Simulation summary

crystal; symmetry; system; theory; remark; result
Pb2CrWO6; Fm-3m; +0.8% uniaxial strain along [110]; CHGNet 0.3.0 (machine-learned potential); -; "strain energy per atom -3.316 meV/atom; uniaxial stress (+ tensile, − compressive) -0.977 GPa"
Cs3RbRhO4; Cm, monoclinic; [010]–[100] shear strain: +5.4%; PET-OMat-S (machine-learned potential); -; "strain energy per atom 1.386 meV/atom; shear stress τ 0.314 GPa"
Ge2S2SeTe; Pm; +1.5% biaxial strain in the (100) plane, other dimensions held; r²SCAN+D3(BJ); doubtful; strain energy per atom 4.786 meV/atom
W3MoO12; Pmmm, orthorhombic; under biaxial strain of +1.6% in the (010) plane, other dimensions fixed; vdW-DF; -; "strain energy per atom 11.40 meV/atom; direction-averaged in-plane stress σ_ip (positive for tension) 7.724 GPa"
MgCu2O3; Pmmn; +1% uniaxial strain along [100], other dimensions held; optPBE-vdW; -; "strain energy per atom 0.724 meV/atom; uniaxial stress (+ tensile, − compressive) 2.691 GPa"
willemite-II Si3N4; I-43d; +1% biaxial strain in the (001) plane; DFT (r2SCAN); -; "strain energy per atom 2.223 meV/atom; direction-averaged in-plane stress σ_ip (positive for tension) 4.027 GPa"
CaMgMo2N6; P1; +1% biaxial strain in the (010) plane; PET-OMAD-S (machine-learned potential); -; "strain energy per atom 1.259 meV/atom; direction-averaged in-plane stress σ_ip (positive for tension) 1.296 GPa"
Ti3Co3Ge2Si; P-62m, hexagonal; uniaxial strain ∥ [11-20]: -1%; PET-OMat-S (machine-learned potential); -; "strain energy per atom 0.831 meV/atom; uniaxial stress (+ tensile, − compressive) -1.993 GPa"
TaRhCoPt; Pmmm; -0.5% uniaxial strain along [001]; SevenNet-0 (machine-learned potential); -; "strain energy per atom 0.213 meV/atom; uniaxial stress (+ tensile, − compressive) -0.955 GPa"
Ba2GeSe4; P21/m, monoclinic; biaxial ε_∥ = +2%, (100) plane; PET-OMAD-S (machine-learned potential); -; "strain energy per atom 2.814 meV/atom; direction-averaged in-plane stress σ_ip (positive for tension) 0.728 GPa"
TiAu4; I4/m, tetragonal; under uniaxial strain of +3% in the [110] direction, other dimensions fixed; EAM (force field); -; "strain energy per atom 8.055 meV/atom; uniaxial stress (+ tensile, − compressive) 4.705 GPa"
CoAgCu3; R3m, rhombohedral; biaxial ε_∥ = -3%, (0001) plane; DFT (PBEsol); doubtful: two programs disagree under PBEsol; strain energy per atom 26.14 meV/atom
Zr4PSe5; C2/m; +1.6% biaxial strain in the (001) plane; PET-OMat-S (machine-learned potential); -; "strain energy per atom 4.490 meV/atom; direction-averaged in-plane stress σ_ip (positive for tension) 1.866 GPa"
Ca6SnSiO2; P4/mmm, tetragonal; biaxial ε_∥ = +1.2%, (110) plane; DFT (PBEsol); -; "strain energy per atom 2.295 meV/atom; direction-averaged in-plane stress σ_ip (positive for tension) 1.583 GPa"
HfMnC; P-62m, hexagonal; biaxial ε_∥ = -1.6%, (0001) plane; PET-OMat-S (machine-learned potential); -; "strain energy per atom 9.188 meV/atom; direction-averaged in-plane stress σ_ip (positive for tension) -8.141 GPa"
Co2Cu5Al; R-3m; -1.5% uniaxial strain along [0001]; MACE-MPA-0 (machine-learned potential); -; "strain energy per atom 1.780 meV/atom; uniaxial stress (+ tensile, − compressive) -3.156 GPa"
FeCo2Sn; P4/mmm; +0.8% biaxial strain in the (001) plane; MACE-MPA-0 (machine-learned potential); -; "strain energy per atom 0.818 meV/atom; direction-averaged in-plane stress σ_ip (positive for tension) 1.246 GPa"
ZrMnPt2; Pmmm, orthorhombic; biaxial ε_∥ = -1%, (001) plane; PET-OMat-S (machine-learned potential); not the ground state; "strain energy per atom 1.728 meV/atom; direction-averaged in-plane stress σ_ip (positive for tension) -1.705 GPa"
CoNi4; I4/m; +4.5% shear strain between [110] and [001]; EAM (force field); -; "strain energy per atom 8.310 meV/atom; shear stress τ 5.357 GPa"
La4Rh2Cu3Au; Cm, monoclinic; under biaxial strain of +2% in the (001) plane, other dimensions fixed; PET-MAD-S 1.6 (machine-learned potential); -; "strain energy per atom 7.856 meV/atom; direction-averaged in-plane stress σ_ip (positive for tension) 2.655 GPa"
In5GaSe6; Cm, monoclinic; under biaxial strain of +2% in the (001) plane, other dimensions fixed; r²SCAN+D3(BJ); -; "strain energy per atom 6.557 meV/atom; direction-averaged in-plane stress σ_ip (positive for tension) 1.805 GPa"
Zr2TiRh3; Immm; +4.5% uniaxial strain along [001]; PET-OMat-S (machine-learned potential); -; "strain energy per atom 14.50 meV/atom; uniaxial stress (+ tensile, − compressive) 5.946 GPa"
MgHg2S3; Cc; -2.4% uniaxial strain along [010]; MACE-MPA-0 (machine-learned potential); -; "strain energy per atom 2.259 meV/atom; uniaxial stress (+ tensile, − compressive) -1.165 GPa"
Ge4SeTe3; Cm; -2.4% biaxial strain in the (001) plane; DFT (r2SCAN); -; "strain energy per atom 5.605 meV/atom; direction-averaged in-plane stress σ_ip (positive for tension) -1.278 GPa"